Calculated properties

According to PBEsol, NiNbSi in F4̄3m, No. 216 has a bulk modulus of 192 GPa.

At the PET-OMat-S (machine-learned potential) level, Pb₂Sn₂CGe₃ in R3m, No. 160 shows a bulk modulus of 45 GPa.